Simulation summary

Compound  Case  Theory  Remark  Result
ruthenium at the coincidence-lattice interface of iridium (111) with the nitrogen-terminated (111) face of TiN  Γ = 1/1.02 atoms/nm², 16:13 interface supercell, twisted by 13.9°, TiN lattice strained 0.8% and 0.8%  r²SCAN  not checked against measurements; an idealized interface, with no sites tried inside the TiN  free-surface segregation energy of a solute from a substitutional site in bulk Ir to the TiN fracture surface (negative if bound) 1.26 eV
Mn at the coincidence interface of Ir(111) with bcc Ta(110)  solute coverage 1 atom per 0.77 nm², 6:5 coincidence cell, 19.5° rotation, Ta strained 0.8% and -1.3%  r²SCAN  not checked against measurements; an idealized interface, with no sites tried inside the Ta; the conductor would break within itself first  free-surface segregation energy E_seg (substitutional site in bulk Ir → Ta fracture surface, negative if bound) 0.99 eV